{"formula": "orthorhombic Rh6Mg5Si", "sg": "Cmmm", "case": "(010) facet, 12.9 Å thick layer", "xc": "PBEsol", "work function Φ [eV]": 4.11}
{"formula": "tetragonal Nb2TiB2", "sg": "P4/mbm", "case": "(101) facet, 11.5 Å thick layer", "xc": "mBEEF", "work function Φ [eV]": 3.66}
{"formula": "Hf2NiZnN", "sg": "P4/nmm", "case": "(100) surface, 11.9 Å film", "xc": "PBEsol", "work function Φ [eV]": 3.90}
{"formula": "Zr2Pt2Ga", "sg": "C2/c", "case": "(010) surface, 11.2 Å film", "xc": "PBEsol", "work function Φ [eV]": 3.87}
{"formula": "tetragonal Mn4UP2", "sg": "P42/mnm", "case": "(100) facet, 3.5 Å thick layer", "xc": "r²SCAN", "remark": "doubtful", "work function Φ [eV]": 4.26}
{"formula": "cubic PdPtSc2", "sg": "Fm-3m", "case": "(110) facet, 9.2 Å thick layer", "xc": "r²SCAN", "work function Φ [eV]": 3.65}
{"formula": "Al2Ag4La", "case": "film, in (100) orientation,, thickness: approx. 10 Å, indexing: ordered cell, substitution: Cu for outermost Ag", "xc": "PBEsol", "work function Φ [eV]": 3.98}
{"formula": "hexagonal GaNiHf", "sg": "P-62m", "case": "(10-10) facet, 5.9 Å thick layer", "xc": "PBEsol", "work function Φ [eV]": 4.08}
{"formula": "tetragonal Sn5AgSb4", "sg": "I4/mmm", "case": "(100) facet, 9.0 Å thick layer", "xc": "PBEsol", "work function Φ [eV]": 4.42}
{"formula": "tetragonal RuHf2Si2", "sg": "P4/mbm", "case": "(100) facet, 18.8 Å thick layer", "xc": "TM", "work function Φ [eV]": 4.15}
{"formula": "monoclinic Au6Pd2Cr", "sg": "C2/m", "case": "(010) facet, 6.0 Å thick layer", "xc": "PBEsol", "remark": "not the ground state", "work function Φ [eV]": 5.13}
{"formula": "tetragonal In4Hf3", "sg": "P4/mbm", "case": "(110) facet, 14.3 Å thick layer", "xc": "HSE06", "work function Φ [eV]": 4.08}
{"formula": "tetragonal AlCu2Ni", "sg": "I-4m2", "case": "(100) facet, 9.1 Å thick layer", "xc": "WC", "work function Φ [eV]": 4.62}
{"formula": "LaPdSb2", "sg": "P4/nmm", "case": "(100) surface, 9.0 Å film", "xc": "HISS+SOC", "work function Φ [eV]": 3.85}
{"formula": "tetragonal CaSr2", "sg": "I4/mmm", "case": "(110) facet, 11.6 Å thick layer", "xc": "r²SCAN+D4", "work function Φ [eV]": 2.57}
{"formula": "monoclinic InCu2SeS2", "sg": "Cc", "case": "(010) facet, 17.4 Å thick layer", "xc": "MVS", "work function Φ [eV]": 5.79}
{"formula": "monoclinic Ni2Co7Ir", "sg": "C2/m", "case": "(100) facet, 6.2 Å thick layer", "xc": "HISS", "remark": "doubtful", "work function Φ [eV]": 4.55}
{"formula": "orthorhombic AlCu2", "sg": "Cmcm", "case": "(001) facet, 6.4 Å thick layer", "xc": "PBEsol", "work function Φ [eV]": 4.69}
{"formula": "cubic RuPu", "sg": "Pm-3m", "case": "(110) facet, 9.4 Å thick layer", "xc": "LDA", "remark": "doubtful", "work function Φ [eV]": 3.32}
{"formula": "orthorhombic Ni2La2Ca", "sg": "Cmmm", "case": "(110) facet, 12.1 Å thick layer", "xc": "vdW-DF-cx", "work function Φ [eV]": 2.75}
{"formula": "orthorhombic Al3Ag", "sg": "Pmmn", "case": "(010) facet, 8.0 Å thick layer", "xc": "mTASK", "work function Φ [eV]": 4.17}
{"formula": "MoV", "case": "film, in (001) orientation,, thickness ≈ 12 Å, indexed as {100} in the underlying cubic cell, W substituted for the outermost Mo", "xc": "LDA", "work function Φ [eV]": 4.50}
{"formula": "monoclinic Au3LaGe", "sg": "Cm", "case": "(010) facet, 13.0 Å thick layer", "xc": "HSE06", "work function Φ [eV]": 4.05}
{"formula": "Ta5Pd", "sg": "P4/mmm", "case": "(110) surface, 9.3 Å film", "xc": "HSE06", "work function Φ [eV]": 4.68}